Computed values

formula  symmetry  case  method  remark  formation energy from the elements [eV per atom]  measured
YCuGeS3  P21/m  -  MS2  doubtful: it includes the strain energy of another functional's geometry  -1.04  -
CeIrGe3  I4mm  -  r²SCAN  doubtful: it includes the strain energy of another functional's geometry  -0.70  -
hexagonal TiBi  P63/mmc  P63/mmc starting geometry  LAK  doubtful: it includes the strain energy of another functional's geometry  0.13  -
AlGaTa2O8  Cm  -  r²SCAN  -  -2.97  -
trigonal AlGeSb  P-3m1  -  rev-vdW-DF2  doubtful: it includes the strain energy of another functional's geometry  0.01  -
cubic perovskite SrSiO3  -  -  GAM  -  -2.30  SrSiO3 (C2/c): formation enthalpy = -1633.9 kJ/mol (298 K)
CaAuSb  P63mc  -  r²SCAN  -  -0.93  -
tetragonal Ni4In5  I4/mmm  -  HSE06  -  0.17  -